Simulation summary

monoclinic AlInSi2O7 in C2 by HSE → formation energy -2.65 eV/atom
AuPdSn in P4/nmm by PET-OMAD-S (machine-learned potential) → elastic constant C11 130.4 GPa, elastic constant C12 101.1 GPa, elastic constant C13 104.6 GPa, elastic constant C33 221.1 GPa, elastic constant C44 -0.32 GPa
cubic Nb3Pd in Pm-3n, using the V3Pd cell parameters by HSE → density of states within about 0.2 eV of the Fermi level 0.698 states/eV per atom
As3P in P-3m1 by r2SCAN+D3(BJ) → density of states within about 0.4 eV of the Fermi level 0.126 states/eV per atom, highest zone-centre vibration of the computed cell 381.9 cm⁻¹, energy of mixing from P and As in the P-3m1 structure 17.24 meV/atom
tetragonal LaTeSe2O in P4/nmm by r²SCAN → formation energy -1.73 eV/atom
cubic TiIrCuAl in F-43m by LDA → density of states within about 0.2 eV of the Fermi level 0.845 states/eV per atom, mean Fermi velocity 2.702 10⁵ m/s
InAl4P4As in R3m, -1% uniaxial strain along [1-100] by r²SCAN → static dielectric constant 10.1
Al2AsSb in P3m1, -0.5% biaxial strain in the (0001) plane by PBEsol on HSE06 bands + SOC → electron mobility at 300 K (mean over directions) 3133 cm²/(V s), electron mobility at 300 K (in the strained plane, on average) 3338 cm²/(V s), electron mobility at 300 K (normal to the strained plane) 2723 cm²/(V s), hole mobility at 300 K (mean over directions) 677.7 cm²/(V s), hole mobility at 300 K (in the strained plane, on average) 930.7 cm²/(V s), hole mobility at 300 K (normal to the strained plane) 171.8 cm²/(V s)
In3AsSb2 in Imm2 by r²SCAN → lowest optical phonon at the zone centre (negative if imaginary) 43.31 cm⁻¹, mean lattice thermal conductivity at 300 K 12.20 W/(m K), mean lattice thermal conductivity at 300 K with a single isotope of each element 12.24 W/(m K)
tetragonal CaRu2Sb2 in I4/mmm by PET-OMat-S (machine-learned potential) → formation energy -0.34 eV/atom
orthorhombic TiAgZnGa in Pmmm by r2SCAN+rVV10 → formation energy -0.21 eV/atom
trigonal Zr3S2Se4 in P3m1 by GW (G0W0 from r2SCAN) → calculated smallest direct gap 1.869 eV
orthorhombic NaLiO in Cmmm by HSE → calculated band gap 3.00 eV
orthorhombic As2Se3 in Pnma, using the As2S3 cell parameters by PET-OMat-S+D3(BJ) (machine-learned potential) (remark: without LO-TO splitting) → highest zone-center phonon frequency 257 cm-1
trigonal In3AlN3P in P3m1 by LDA → lowest optical phonon at the zone centre (negative if imaginary) 37.50 cm⁻¹
Hf2Pt2ZnHg in P-1 by GGA-PBEsol → density of states within about 0.4 eV of the Fermi level 0.410 states/eV per atom, highest zone-centre vibration of the computed cell 203.6 cm⁻¹